1. amorphous In-Ga-Zn oxide (In:Ga:Zn = 2:1:3), 24 In atoms, defect-free, quenched sample 5: r²SCAN (remark: not checked against measurements; a learned potential made the glass) In 1s XPS binding energy shift from the all-In average (initial-state approximation, mean of the 10 sites coordinated to 5 O) 0.00 eV, In 1s XPS binding energy shift from the all-In average (initial-state approximation, mean of the 12 sites coordinated to 6 O) -0.09 eV